With DFT (r2SCAN), we obtain for Ta<sub>2</sub>CuAu in Pmm2 an absorption of a small sphere in water (400 to 700 nm) of 10 μm²/μm³ and an absorption of a small sphere in water (700 to 1350 nm) of 4.5 μm²/μm³.
With r²SCAN+rVV10, we obtain for NaIrCl6 in C2/c an electron density of states mass of 5.2 m_e, an effective density of conduction states at 300 K of 3e+20 per cm³, a distance to the next conduction band of its spin of 0.00 eV, a hole mass of 3.4 m_e, a hole density of states mass of 4.5 m_e and an effective density of valence states at 300 K of 2.4e+20 per cm³.
With r²SCAN+rVV10, we obtain for Tl2US2Br4 in C2/m, #12 a formation energy of -1.1 eV per atom.
Calculations on HoCoSn in Pnma with DFT (r2SCAN) yield a nearest neighbours (Co–Sn) of 2.63 Å and a nearest neighbours (Ho–Co) of 2.94 Å.
Calculations on LiZrNiGa in F-43m with DFT (r2SCAN) yield a nearest neighbours (Li–Ga) of 2.63 Å, a nearest neighbours (Li–Zr) of 2.63 Å and a nearest neighbours (Zr–Ni) of 2.63 Å.
With hybrid DFT (HSE06), we obtain for Na3LiNiRuO6 in C2 a sizes of the largest moments within atomic spheres (Ru) of 1.63 μB, a sizes of the largest moments within atomic spheres (Ni) of 0.98 μB and a sizes of the largest moments within atomic spheres (O) of 0.23 μB.
With DFT (r2SCAN), we obtain for Mg<sub>2</sub>Co<sub>3</sub>Ge in R-3m a largest spin moment within a sphere of 1.64 μB.
Calculations on Hf<sub>2</sub>Ru<sub>5</sub>InB<sub>2</sub> in P4/mbm with DFT (r2SCAN) yield a theoretical band gap of 0.0 eV.
With DFT (r2SCAN), we obtain for Ba2CaPd4Sn3 in P-4m2 an interband ε2 (0.5 eV) of 75, an interband ε2 (0.75 eV) of 36, an interband ε2 (1 eV) of 24, an interband ε2 (1.25 eV) of 19, an interband ε2 (1.5 eV) of 19 and an interband ε2 (2 eV) of 8.6.
Calculations on La<sub>2</sub>Pt<sub>4</sub>Al<sub>3</sub> in Cmce with DFT (r2SCAN) yield a permittivity at 633 nm (ε1) of -2.0 and a permittivity at 633 nm (ε2) of 17.
Calculations on the 237Np Mössbauer spectrum of Rb3Ca2NpS6 in C2/m with r²SCAN+rVV10 yield an isomer shift against NpAl2 (Np) of -20 mm/s.
Calculations on Sr<sub>5</sub>Sn<sub>4</sub> in C2/m with DFT (r2SCAN) yield a nearest neighbours (Sn–Sn) of 2.95 Å and a nearest neighbours (Sr–Sn) of 3.35 Å.
With r²SCAN+rVV10, we obtain for SrCaN in R3m an interband ε2 (0.5 eV) of 0.00, an interband ε2 (0.75 eV) of 0.00, an interband ε2 (1 eV) of 0.00, an interband ε2 (1.25 eV) of 0.00, an interband ε2 (1.5 eV) of 0.15 and an interband ε2 (2 eV) of 3.3.
With DFT (r2SCAN), we obtain for Th<sub>2</sub>RuPt<sub>3</sub>Si<sub>4</sub> in P-4m2 a reflectance (450 nm) of 46 %, a reflectance (550 nm) of 49 %, a reflectance (633 nm) of 49 % and a reflectance (650 nm) of 49 %.
With hybrid DFT (HSE06), we obtain for UCoH<sub>6</sub> in R-3m a theoretical band gap of 0.5 eV.
With DFT (r2SCAN), we obtain for Sc<sub>4</sub>N<sub>2</sub>S<sub>3</sub> in C2/m a bulk modulus of 100 GPa.
Calculations on InAsS<sub>3</sub> in Pnma with r²SCAN+rVV10 yield a quadrupole coupling size (As) of 122 MHz and a highest NQR line (As) of 60.9 MHz.
Calculations on FrY<sub>2</sub>F<sub>7</sub> in Cmmm with DFT (r2SCAN) yield an electron mass (along a) of 0.49 m_e, an electron mass (along b) of 0.54 m_e and an electron mass (along c) of 0.55 m_e.
With r²SCAN+rVV10, we obtain for Sb<sub>3</sub>AsS<sub>6</sub> in Cmc2<sub>1</sub> a theoretical band gap of 1.6 eV.
Calculations on Sc<sub>4</sub>Ni<sub>2</sub>IrCu in R-3m with DFT (r2SCAN) yield a wavelength (dip in reflectance) of 400 nm and a reflectance (dip in reflectance) of 31 %.
With DFT (r2SCAN), we obtain for SrAg<sub>3</sub>Ga in I4mm a nearest neighbours (Ag–Ga) of 2.56 Å and a nearest neighbours (Sr–Ag) of 3.43 Å.
With DFT (r2SCAN), we obtain for SrMgAg2Al2 in P-3m1 an interband ε2 (0.5 eV) of 26, an interband ε2 (0.75 eV) of 33, an interband ε2 (1 eV) of 14, an interband ε2 (1.25 eV) of 9.4, an interband ε2 (1.5 eV) of 15 and an interband ε2 (2 eV) of 17.
Calculations on Y<sub>2</sub>Pd<sub>3</sub>Ge<sub>4</sub> in Cmce with DFT (r2SCAN) yield a unscreened plasma energy of free electrons of 3.42 eV, a least unscreened plasma energy over polarisations of 3.26 eV, a lowest plasmon of 15.74 eV, a plasmonic quality −ε1/ε2 at 633 nm of 0.26, a sunlight absorbed by an opaque piece of 40 % and a daylight through a 10 nm film of 26 %.
With DFT (r2SCAN), we obtain for Pd3AgAu in C2/m a nearest neighbours (Pd–Ag) of 2.77 Å, a nearest neighbours (Pd–Pd) of 2.77 Å and a nearest neighbours (Pd–Au) of 2.80 Å.
Calculations on Mn3AsO8 in P63mc with r²SCAN+U yield a field gradient Vzz (Mn) of 1.87 ×10²¹ V/m², a field gradient's asymmetry (Mn) of 0.87, a quadrupole coupling size (Mn) of 15.0 MHz, a highest NQR line (Mn) of 4.04 MHz, a field gradient Vzz (As) of -1.31 ×10²¹ V/m² and a field gradient's asymmetry (As) of 0.00.
Calculations on AgPt<sub>2</sub>Se<sub>4</sub> in P2/m with DFT (r2SCAN) yield an energy above hull of 21 meV/atom, a cohesive energy of 3.85 eV/atom, a density of 8.64 g/cm³ and a formation energy with spin-orbit coupling of -0.362 eV/atom.
Calculations on TiV<sub>6</sub>Mn<sub>2</sub> in C2/m with DFT (r2SCAN) yield a shear modulus of 64.4 GPa, a Young's modulus of 175 GPa, a Poisson ratio of 0.36, a density of 6.66 g/cm³, a hydrostatic bulk modulus of 205 GPa and a universal anisotropy index of 1.0.
Calculations on LaTi<sub>11</sub>O<sub>20</sub> in P-1 with r²SCAN+U yield a net magnetic moment of 0.0 μB per atom.
With hybrid DFT (HSE06), we obtain for AgCdMnCl<sub>6</sub> in P-31c a theoretical band gap of 0.0 eV.
Calculations on TiRhSn in Cm with DFT (r2SCAN) yield a gap slope with pressure of 0.6 meV/GPa, a theoretical gap slope with log volume of -0.08 eV and a hydrostatic bulk modulus of 136 GPa.
With r²SCAN+rVV10 shifted to the HSE06 gap, we obtain for As<sub>2</sub>Te<sub>2</sub>S in P-1 a refractive index at 589 nm (at 35° from c) of 3.67, a refractive index at 589 nm (at 48° from a) of 4.10 and a refractive index at 589 nm (at 21° from b) of 4.55.
With DFT (r2SCAN), we obtain for RuSi<sub>64</sub> in P-43m a formation energy of 0.0 eV per atom.